Within optB86b-vdW, Ba2CuO2Br (R-3m) is found to have a theoretical density of 4.84 g/cm³ and an energy relative to competing phases of -21 meV per atom. Ac2CoAlO6 (Fm-3m) (temperature: 300) was studied in r²SCAN+U, where its lattice thermal conductivity along the most conductive direction at 300 K (BTE, r2SCAN+U) equals 10.45 W/m-K, its smallest principal value of the lattice thermal conductivity tensor at 300 K from the Boltzmann transport equation with r²SCAN+U equals 10.45 W/m-K, its κ_lat anisotropy ratio (max/min) at 300 K from BTE calculations using r2SCAN with a Hubbard U correction equals 1.00, its average lattice thermal conductivity of the isotopically pure crystal at 300 K (BTE, r2SCAN+U) equals 10.46 W/m-K, its mean fractional phonon linewidth ⟨Γ/ω⟩ at T = 300 K from r²SCAN+U equals 1.8 % and its off-diagonal share of the phonon thermal conductivity at 300 K in an r2SCAN+U BTE calculation equals 4 %. Within r²SCAN, Ni4Ga3Si (R3) is found to have a theoretical density of 8.22 g/cm³, an energy relative to competing phases of 36 meV per atom, an atomization energy per atom of 4.40 eV/atom and a Fermi-level density of states of 0.24 per eV per atom. Within r²SCAN, Rb2CdTiO4 (I-4) is found to have a theoretical density of 4.41 g/cm³, an energy relative to competing phases of 34 meV per atom and an atomization energy per atom of 4.57 eV/atom. KLuZnSe3 (Cmcm) was studied in HSE06, where its ΔH_f equals -1.55 eV/atom. Within r²SCAN+rVV10, V2O5 (Pnma) is found to have a ΔH_f of -2.48 eV/atom. When V2O5 (orthorhombic, Pmmn) is measured, the formation enthalpy is -1551 kJ/mol (298 K). ZrNi2Ge2 (I4/mmm) was studied in PBE, where its cell volume per atom equals 15.0 A^3/atom. Within r²SCAN+rVV10, LiY2Ir2I2 (R-3m) is found to have a total magnetic moment per atom of 0.00 μB per atom. CsSn2I4Br (I4/mcm) was studied in HSE06, where its calculated E_g equals 2.52 eV. Hf4In5Al (P4/m) was studied in r²SCAN, for the best-conducting or the mean polarisation, where its lowest plasmon energy ħω_p (highest-conductivity or averaged polarization) equals 13.84 eV. Within r²SCAN, Li4Cu2SbAs (P-4m2) is found to have a ΔH_f of -0.50 eV/atom. Within r²SCAN+rVV10, the (001) surface of Dy(OH)2Cl (P21/m) is found to have a specific surface energy of 0.43 J m-2. Within r²SCAN, of the electrons alone, 2H-PbI2 (P-3m1) is found to have a birefringence δ of 0.315 and a real part of the refractive index of 2.379. In experiments on it, the refractive index is 2.7. Within r²SCAN, AgAlGe (Ama2) is found to have a ΔH_f of 0.27 eV/atom. Within r²SCAN, Al7Si2N9 (Pnma) is found to have a total magnetic moment per atom of 0.00 μB per atom. Within HSE06, BaGe2P2 (P4_2mc) is found to have a calculated minimum direct band gap of 1.35 eV.